Calculated properties

With detailed balance with unit sticking on r2SCAN+rVV10//rev-vdW-DF2, we obtain for adsorbed CH3CHCHC(CH3)O on θ-CuAl2(101) with mixed Al/Cu termination (remark: the same calculation in rev-vdW-DF2 missed its lab check on binding energies) a log10 of the rate constant for desorption in s⁻¹ at 200 °C of -3.9, a log10 of the rate constant for desorption in s⁻¹ at 300 °C of 0.0 and a log10 of the rate constant for desorption in s⁻¹ at 400 °C of 2.7.
Calculations on the Σ7 (321) symmetric tilt boundary about [-111] in CsCl-type RuAl with cobalt in place of ruthenium (solute coverage 3.0 atoms/nm²) with DFT-PBEsol (remark: the functionals differ on the solute's moment) yield a Co solute magnetic moment of 0.00 μ_B.
Calculations on an O atom (bonded to 2 Ga and 1 Zn; 3.05 Å from the defect) at interstitial H (charge -1; as a hydroxyl; nearest metals Ga at 2.3 Å, Zn at 2.4 Å, Ga at 2.6 Å, Ga at 3.1 Å and Zn at 3.2 Å) in amorphous gallium-zinc oxide (5:1 Ga:Zn) with DFT-r2SCAN (remark: not checked against measurements; a learned potential made the glass; metals trap two of the electrons; without the cell's charged background, about 0.2 eV higher per unit of positive charge; with the core hole its sign may differ) yield an initial-state O 1s binding energy relative to the average for oxygen in the defect-free film of -0.43 eV and an initial-state O 1s core-level binding energy shift relative to the same atom in the defect-free structure of 0.00 eV.
Calculations on the band of the symmetric Ge-H stretch of GeH2 bonded to two Ge (one mode per cell) at the reacting site after the step Ge2H6(g) → Ge2H5* + H* (at the two atoms of one dimer (bare Ge and bare Ge)) on clean Si(001)-(2×1) surface (2.4 nm² supercell) with DFT-PBEsol (remark: not checked against measurements; the product may have lower forms; rough, from few k-points) yield a total in-plane IR intensity per cell (both components added) of 110 km/mol.
With rev-vdW-DF2, we obtain for a vertically stacked bilayer of HfSSe over HfS2 (HfSSe ordered S-Hf-Se from below) at the midway point between AbC AbC and AbC BcA stacking (registry given bottom first, anions in caps, strained to a shared lattice constant a) (remark: not checked against measurements; sensitive to the choice of valence shells) a relative energy with respect to AbC AbC stacking of 26.06 meV per unit cell and an interlayer spacing d (between the facing atomic planes) of 3.103 Å.
Calculations on the reactant complex of the gas-phase protolysis NiCl2 + HN(CH3)2 → Ni(N(CH3)2)Cl + HCl (triplet) with ωB97X-D3(BJ) yield a H–Cl distance (bond formed in the reaction) of 2.81 Å and a bond order (Mayer) of the H–Cl bond formed on going from reactants to products of 0.03.
With PBEsol on HSE06 geometries, we obtain for Ca on Ga's site next to Hf on Ga's site in β-Ga2O3 (space group C2/m) (charge +1, spin 1/2, on the Ga site with 6 O at a mean 2.00 Å and the Ga site with 6 O at a mean 2.00 Å, about C1 symmetry, nucleus: Hf with 6 O at 1.96 to 2.16 Å, part of the defect, 5.16 Å from the atom with the most spin) (remark: the isotropic part lacks core polarization) a Hf-177 isotropic HFCC of -0.23 MHz and an axial part (A∥ − A_iso)/2 of the ¹⁷⁷Hf hyperfine tensor of -0.01 MHz.
Calculations on La substituting for Zr neighboring W substituting for Hf in ordered Hf0.5Zr0.5O2 (space group Pc) (polar orthorhombic phase, Hf and Zr in alternate (001) planes, charge -3, spin 1, about C1 symmetry, nucleus: Hf with 7 O at 2.06 to 2.24 Å, 3.34 Å from the atom with the most spin) with r2SCAN on HSE06 geometries (remark: hardly checked against measurements for such a metal; the isotropic part lacks core polarization) yield a Hf-177 isotropic HFCC of -2.92 MHz and an axial part (A∥ − A_iso)/2 of the ¹⁷⁷Hf hyperfine tensor of 0.63 MHz.
Calculations on an O atom (in C3H9NOZr; bonded to H and Zr, and to Zr of the surface) of the adsorbed product of the step (O)2Zr(NEtMe)2* + H2O → (O)2Zr(NEtMe)(OH)* + HNEtMe (earlier: Zr(NEtMe)4 binds at O-H and loses NEtMe as HNEtMe, then the grafted group loses NEtMe as HNEtMe to another O-H) on hydroxylated m-ZrO2(-111) at a bridging OH coverage of 4.5 nm⁻² (at a coverage of 0.75/nm²) with HSE06 ΔSCF on r2SCAN+rVV10 geometries (remark: its lab check passed, but had no case like this; the product may have lower forms) yield an O 1s core-level binding energy (CLBE, from the surface's pre-adsorption vacuum level, aligned to one measured peak) of 535.94 eV and a XPS chemical shift of O 1s from the substrate component of 1.31 eV.
With PBEsol ΔSCF on r2SCAN+rVV10 geometries, we obtain for a surface Ti atom (bonded to 5 N, and to B of the adsorbate; 0.1 Å below the adsorbate-free surface's top heavy atom) beside the adsorbed product of the step BCl3 → BCl2* + Cl* on pristine TiN (100) facet (at a coverage of 0.86/nm²) (remark: its lab check passed, but had no case like this; the product may have lower forms) a XPS chemical shift of Ti 2p3/2 from the substrate component of -0.12 eV.
Calculations on diffusion of the pair of substitutional Sb and a vacancy on Si sites along the (103)[010] symmetric tilt grain boundary in C11b WSi2 with DFT-PBEsol (remark: not checked against measurements) yield a barrier height for diffusive migration along [010] of 1.64 eV, a barrier height for diffusive migration along [-301] of 2.39 eV, a lowest-direction migration energy relative to bulk of 0.58 eV and a migration barrier in the easiest direction minus the bulk's, plus the segregation energy of -0.49 eV.
Calculations on the reaction Ru(CH2CHCH2)2(cod)* → Ru(cyclo[CCH2CH2CHCHCH2CH2CH])(CH2CHCH2)2* + H* on Ru(0001) precovered with 1.9 CH2CHCH2 per nm² (1.59 nm² cell, cod: 1,5-cyclooctadiene) with RPBE//rev-vdW-DF2 (remark: the barrier may be too high, as the path starts above the reactants' lowest state; the reactant is unbound in this method, so this means little) yield an activation energy from the adsorbed reactant of 2.37 eV.